Computed values

Q: What does BLYP give for B1 KCl?
A: The highest phonon at Γ with LO-TO splitting is 190 cm⁻¹ and the LO phonon at Γ is 190 cm⁻¹.
In the lab, it shows a zone-centre LO phonon of 214 cm⁻¹ (infrared reflectivity oscillator fit).

Task: estimate the r²SCAN+D4 result for Nb2AlC MAX phase [P63/mmc] (remark: the same as without the splitting, since it is a metal in r²SCAN+D4).
Answer: highest phonon at Γ with LO-TO splitting 638 cm⁻¹

Task: estimate the revTPSS result for Ta4AlC3 [P63/mmc] (remark: the same as without the splitting, since it is a metal in revTPSS).
Answer: highest phonon at Γ with LO-TO splitting 727 cm⁻¹

Task: estimate the r²SCAN, with HSE06's ε∞ result for spinel ZnCr2S4 [Fd-3m, #227].
Answer: highest phonon at Γ with LO-TO splitting 395 cm⁻¹

Task: estimate the HSEsol result for wolframite-type ZnWO4.
Answer: highest phonon at Γ with LO-TO splitting 940 cm⁻¹

Task: estimate the hybrid DFT (HSE06) result for V2AlC MAX phase (remark: the same as without the splitting, since it is a metal in HSE06).
Answer: highest phonon at Γ with LO-TO splitting 719 cm⁻¹

Q: What does rVV10 give for schafarzikite (FeSb2O4) (remark: the same as without the splitting, since it is a metal in rVV10)?
A: The highest phonon at Γ with LO-TO splitting is 612 cm⁻¹.

Task: estimate the PBE+D3 result for chalcostibite CuSbS2 [Pnma, #62].
Answer: highest phonon at Γ with LO-TO splitting 347 cm⁻¹